First-principles data

amorphous gallium zinc oxide with an atomic Ga:Zn ratio of 2:1, Ga atom (bonded to 4 O; 3.78 Å from the defect) at an O vacancy with one H 3.5 Å away (charge -1; as H on metal; the missing O was bonded to 2 Ga and 1 Zn; the metals nearest to the vacant site are Ga at 1.3 Å, Ga at 1.8 Å, Zn at 2.1 Å, Ga at 3.2 Å and Ga at 3.5 Å)
functional: r2SCAN
remark: such values missed their lab check; a learned potential made the glass; metals trap two of the electrons; the sign means little, as η is near 1
quadrupole coupling C_Q of ⁷¹Ga: -14.2 MHz
field-gradient asymmetry η: 0.90

amorphous indium gallium oxide with an atomic In:Ga ratio of 1:5, Ga atom (bonded to 5 O; to 4 O without the defect; 3.62 Å from the defect) at an O vacancy (charge +2; the missing O was bonded to 3 Ga; nearest metals Ga at 2.2 Å, Ga at 2.3 Å, Ga at 2.3 Å, Ga at 3.4 Å and In at 3.4 Å)
functional: LAK on r2SCAN geometries
remark: such values missed their lab check; a learned potential made the glass
quadrupole coupling C_Q of ⁷¹Ga: -24.2 MHz

amorphous oxide with a metal composition of In:Ga:Zn = 2:3:1, Ga atom (bonded to 4 O; 3.75 Å from the defect) at interstitial H (charge -1; as H on metal; nearest metals In at 1.9 Å, In at 1.9 Å, In at 2.8 Å, Ga at 3.0 Å and Ga at 3.1 Å)
functional: HSE06 on r2SCAN geometries
remark: such values missed their lab check; a learned potential made the glass; usually not the lowest form at this charge; includes a lasting rearrangement of the glass
quadrupole coupling C_Q of ⁷¹Ga: 11.5 MHz

amorphous oxide with a metal composition of In:Ga:Zn = 1:4:1, Ga atom (bonded to 4 O; 2.87 Å from the defect) at interstitial H (charge -1; as H on metal; nearest metals Ga at 1.6 Å, Zn at 1.8 Å, Ga at 2.8 Å, Ga at 2.9 Å and Ga at 3.0 Å)
functional: r2SCAN
remark: such values missed their lab check; a learned potential made the glass; usually not the lowest form at this charge
quadrupole coupling C_Q of ⁷¹Ga: 12.2 MHz
field-gradient asymmetry η: 0.84

InGaZnO4 (amorphous, quench rate = 3 K/ps), Ga atom (bonded to 5 O; 3.00 Å from the defect) at an O vacancy holding one H (charge -1; as H on metal; the missing O was bonded to 2 Ga and 2 Zn; nearest metals Ga at 1.6 Å, Zn at 1.7 Å, Zn at 2.0 Å, Ga at 2.5 Å and Zn at 3.4 Å)
functional: LAK on r2SCAN geometries
remark: such values missed their lab check; a learned potential made the glass; it may ionize in a larger cell; metals trap two of the electrons, and in HSE06 such forms are almost never as stable as charge +1
quadrupole coupling C_Q of ⁷¹Ga: -15.9 MHz

amorphous In-Ga-Zn oxide (In:Ga:Zn = 1:2:1), Ga atom (bonded to 5 O at 1.84 to 2.04 Å), defect-free, quenched sample 5
functional: r2SCAN with semicore states
remark: such values missed their lab check; a learned potential made the glass
quadrupole coupling C_Q of ⁷¹Ga: -17.2 MHz

amorphous gallium zinc oxide with an atomic Ga:Zn ratio of 5:1, Ga atom (bonded to 4 O; 2.31 Å from the defect) at an O vacancy (charge +2; the missing O was bonded to 3 Ga; nearest metals Ga at 1.9 Å, Ga at 2.2 Å, Ga at 2.3 Å, Ga at 3.0 Å and Ga at 3.5 Å)
functional: LAK on r2SCAN geometries
remark: such values missed their lab check; a learned potential made the glass
quadrupole coupling C_Q of ⁷¹Ga: 10.2 MHz

amorphous indium gallium oxide with an atomic In:Ga ratio of 1:2, Ga atom (bonded to 4 O at 1.83 to 1.91 Å) (the higher in coupling of 2 such), quenched, defect-free, sample ID 3
functional: r2SCAN with semicore states
remark: such values missed their lab check; a learned potential made the glass
quadrupole coupling C_Q of ⁷¹Ga: 27.0 MHz

amorphous In-Ga oxide (In:Ga = 1:1), Ga atom (bonded to 5 O at 1.86 to 2.12 Å), defect-free, quenched sample 5
functional: LAK on r2SCAN geometries
remark: such values missed their lab check; a learned potential made the glass
quadrupole coupling C_Q of ⁷¹Ga: -17.0 MHz

amorphous gallium zinc oxide with an atomic Ga:Zn ratio of 1:2, Ga atom (bonded to 4 O at 1.82 to 1.89 Å) (the lower in coupling of 2 such), quenched, defect-free, sample ID 7
functional: r2SCAN with semicore states
remark: such values missed their lab check; a learned potential made the glass
quadrupole coupling C_Q of ⁷¹Ga: 15.0 MHz

amorphous oxide with a metal composition of In:Ga:Zn = 3:1:2, Ga atom (bonded to 4 O; 2.43 Å from the defect) at interstitial H (charge +1; as a hydroxyl; nearest metals In at 2.4 Å, In at 2.4 Å, Ga at 2.4 Å, Zn at 2.6 Å and Zn at 3.2 Å)
functional: HSE06 on r2SCAN geometries
remark: such values missed their lab check; a learned potential made the glass
quadrupole coupling C_Q of ⁷¹Ga: 11.0 MHz

amorphous oxide with a metal composition of In:Ga:Zn = 3:2:1, Ga atom (bonded to 4 O; 3.89 Å from the defect) at interstitial H (charge +1; as a hydroxyl; nearest metals Ga at 2.5 Å, In at 2.7 Å, Zn at 2.8 Å, Ga at 3.1 Å and In at 3.1 Å)
functional: HSE06 on r2SCAN geometries
remark: such values missed their lab check; a learned potential made the glass; includes a lasting rearrangement of the glass
quadrupole coupling C_Q of ⁷¹Ga: 16.7 MHz

amorphous oxide with a metal composition of In:Ga:Zn = 1:3:2, Ga atom (bonded to 5 O; 2.91 Å from the defect) at interstitial H (charge -1; as a hydroxyl; nearest metals Zn at 2.7 Å, Ga at 2.7 Å, Ga at 2.9 Å, In at 2.9 Å and Ga at 3.2 Å)
functional: r2SCAN
remark: such values missed their lab check; a learned potential made the glass; metals trap two of the electrons, and in HSE06 such forms are almost never as stable as charge +1
quadrupole coupling C_Q of ⁷¹Ga: 8.9 MHz
field-gradient asymmetry η: 0.44

amorphous Ga-Zn oxide (Ga:Zn = 1:5), Ga atom (neighbours O at 1.82, 1.84 and 1.85 Å; H at 1.64 Å; nearest metal Zn at 2.89 Å; 1.64 Å from the defect) at an O vacancy holding one H (charge +1; as H on metal; the missing O was bonded to 1 Ga and 3 Zn; nearest metals Ga at 1.7 Å, Zn at 2.0 Å, Zn at 2.3 Å, Zn at 2.4 Å and Zn at 3.4 Å)
functional: LAK on r2SCAN geometries
remark: such values missed their lab check; a learned potential made the glass
quadrupole coupling C_Q of ⁷¹Ga: 8.7 MHz
field-gradient asymmetry η: 0.63

amorphous oxide with a metal composition of In:Ga:Zn = 1:1:2, Ga atom (bonded to 4 O at 1.81 to 1.88 Å), quenched, defect-free, sample ID 7
functional: LAK on r2SCAN geometries
remark: such values missed their lab check; a learned potential made the glass
quadrupole coupling C_Q of ⁷¹Ga: -7.8 MHz

amorphous indium gallium oxide with an atomic In:Ga ratio of 2:1, Ga atom (bonded to 5 O at 1.85 to 2.07 Å), quenched, defect-free, sample ID 5
functional: r2SCAN with semicore states
remark: such values missed their lab check; a learned potential made the glass
quadrupole coupling C_Q of ⁷¹Ga: 14.3 MHz

amorphous oxide with a metal composition of In:Ga:Zn = 2:1:1, Ga atom (with a share of the trapped electrons; neighbours O at 1.90, 1.91 and 1.96 Å; nearest metal In at 2.80 Å; 1.46 Å from the defect) at an O vacancy holding one H (charge -1; as H on metal; the missing O was bonded to 1 In, 1 Ga and 1 Zn; nearest metals Ga at 1.5 Å, In at 1.8 Å, Zn at 2.1 Å, In at 3.6 Å and In at 3.6 Å)
functional: HSE06 on r2SCAN geometries
remark: such values missed their lab check; a learned potential made the glass; it may ionize in a larger cell; metals trap two of the electrons, and in HSE06 such forms are almost never as stable as charge +1
quadrupole coupling C_Q of ⁷¹Ga: -21.9 MHz
field-gradient asymmetry η: 0.50

am-Ga2O3, Ga atom (bonded to 4 O; 2.96 Å from the defect) at interstitial H (charge +1; as a hydroxyl; nearest metals Ga at 2.4 Å, Ga at 2.5 Å, Ga at 2.7 Å, Ga at 3.0 Å and Ga at 3.5 Å)
functional: HSE06 on r2SCAN geometries
remark: such values missed their lab check; a learned potential made the glass; includes a lasting rearrangement of the glass; the sign means little, as η is near 1
quadrupole coupling C_Q of ⁷¹Ga: 19.0 MHz

amorphous gallium zinc oxide with an atomic Ga:Zn ratio of 1:1, Ga atom (neighbours O at 1.81, 1.82 and 1.88 Å; H at 1.66 Å; nearest metal Zn at 2.93 Å; 1.66 Å from the defect) at an O vacancy holding two H (charge +2; as one H on metal and a hydroxyl; the missing O was bonded to 2 Ga and 1 Zn; nearest metals Zn at 1.7 Å, Ga at 1.8 Å, Ga at 3.0 Å, Ga at 3.1 Å and Ga at 3.6 Å)
functional: HSE06 on r2SCAN geometries
remark: such values missed their lab check; a learned potential made the glass; includes a lasting rearrangement of the glass
quadrupole coupling C_Q of ⁷¹Ga: -15.0 MHz
field-gradient asymmetry η: 0.39

amorphous oxide with a metal composition of In:Ga:Zn = 1:3:6, Ga atom (bonded to 4 O; 3.30 Å from the defect) at an O vacancy holding one H (charge -1; as H on metal; the missing O was bonded to 2 Ga and 1 Zn; nearest metals Ga at 1.7 Å, Zn at 1.9 Å, Ga at 2.5 Å, Zn at 3.2 Å and Ga at 3.3 Å)
functional: HSE06 on r2SCAN geometries
remark: such values missed their lab check; a learned potential made the glass; it may ionize in a larger cell; metals trap two of the electrons, and in HSE06 such forms are almost never as stable as charge +1
quadrupole coupling C_Q of ⁷¹Ga: 10.7 MHz

amorphous oxide with a metal composition of In:Ga:Zn = 2:1:2, Ga atom (neighbours O at 1.81, 1.83 and 1.91 Å; H at 1.52 Å; nearest metal In at 3.01 Å; 1.52 Å from the defect) at an O vacancy with one H 3.5 Å away (charge -1; as H on metal; the missing O was bonded to 1 In, 1 Ga and 1 Zn; the metals nearest to the vacant site are Zn at 1.7 Å, In at 1.9 Å, In at 2.4 Å, Zn at 3.3 Å and In at 3.4 Å)
functional: LAK on r2SCAN geometries
remark: such values missed their lab check; a learned potential made the glass; it may ionize in a larger cell; metals trap two of the electrons, and in HSE06 such forms are almost never as stable as charge +1; the sign means little, as η is near 1
quadrupole coupling C_Q of ⁷¹Ga: 24.9 MHz
field-gradient asymmetry η: 0.97

amorphous oxide with a metal composition of In:Ga:Zn = 10:1:1, Ga atom (bonded to 4 O at 1.82 to 1.90 Å), quenched, defect-free, sample ID 5
functional: r2SCAN with semicore states
remark: such values missed their lab check; a learned potential made the glass
quadrupole coupling C_Q of ⁷¹Ga: 21.1 MHz